Calculated properties

With r2SCAN+D3(BJ), we obtain for TeAsI (P21/m) (+1.2% biaxial strain in the (100) plane) an electron effective mass of 0.24 mₑ. With r2SCAN meta-GGA, we obtain for ordered PbMg3Se2Te1.5S0.5 (No. 42) (-3% biaxial strain in the (001) plane) an electron effective mass of 0.44 mₑ. With DFT (PBEsol), we obtain for cadmium hexafluorozirconate (No. 67) (on the lattice of PbZrF6) an electron effective mass of 0.74 mₑ. With DFT (PBEsol), we obtain for CaB2Te4 (No. 87) (remark: doubtful: the gap is so narrow that the bands may be inverted) an electron effective mass of 0.45 mₑ. Calculations on cubic barium metatitanate (No. 221) with DFT (PBEsol) yield an electron effective mass of 0.57 mₑ. Measurements on BaTiO3 (phase not stated) find an electron mass of 10 m_e (smallest effective mass, slightly oxygen-deficient). With DFT (PBEsol), we obtain for ordered KFeAl0.5Ga0.5H6 (No. 5) (-1.5% biaxial strain in the (001) plane) an electron effective mass of 1.33 mₑ. With r2SCAN+rVV10, we obtain for Tl2SnF2Cl4 (No. 12) (+2% biaxial strain in the (001) plane, other dimensions held) an electron effective mass of 0.86 mₑ. Calculations on Na2SiSe3 (Cmc21) (-0.5% biaxial strain in the (001) plane) with DFT (PBEsol) yield an electron effective mass of 0.29 mₑ. Calculations on HfSnO4 (No. 164) with r2SCAN meta-GGA yield an electron effective mass of 0.46 mₑ. Calculations on BaAg2O2 (No. 141) with WC yield an electron effective mass of 0.82 mₑ. With HSE06 hybrid DFT, we obtain for zinc-blende aluminium nitride an electron effective mass of 0.36 mₑ. Calculations on InGaO3 (No. 169) with r2SCAN meta-GGA yield an electron effective mass of 0.33 mₑ. Calculations on B7N4P3 (No. 119) (+2% uniaxial strain along [100]) with GFN1-xTB (tight binding) yield an electron effective mass of 1.96 mₑ. Calculations on W2MoSe6 (No. 187) (at 1 GPa) with mTASK yield an electron effective mass of 0.72 mₑ. With DFT (PBEsol), we obtain for KCd2InS4 (No. 121) an electron effective mass of 0.17 mₑ. Calculations on ordered Sc0.5Al2.5BN4 (No. 156) with HSE06 hybrid DFT yield an electron effective mass of 0.85 mₑ. With DFT (PBEsol), we obtain for PbCdSSe (No. 166) an electron effective mass of 0.19 mₑ. Calculations on ordered Mg0.5Zn0.5O (No. 8) (+1.6% biaxial strain in the (001) plane, other dimensions held) with DFT (PBEsol) yield an electron effective mass of 0.25 mₑ. Calculations on zirconium trisulphide (No. 63) (+1.5% uniaxial strain along [001]) with rev-vdW-DF2 yield an electron effective mass of 0.81 mₑ. Calculations on aluminum orthoarsenate (No. 20) (-3% biaxial strain in the (001) plane, other dimensions held) with r2SCAN meta-GGA yield an electron effective mass of 0.52 mₑ. Calculations on Ag2SiSe3 (No. 9) with DFT (PBEsol) yield an electron effective mass of 0.21 mₑ. Calculations on MgZn5SiO8 (Immm) with r2SCAN+D3(BJ) yield an electron effective mass of 0.29 mₑ. Calculations on ordered Cs0.5K0.5InF3 (No. 146) (+1.6% biaxial strain in the (10-10) plane) with DFT-LDA (remark: doubtful) yield an electron effective mass of 0.67 mₑ. With optB88-vdW, we obtain for C26H20N2O4Se4 (No. 15) an electron effective mass of 2.43 mₑ.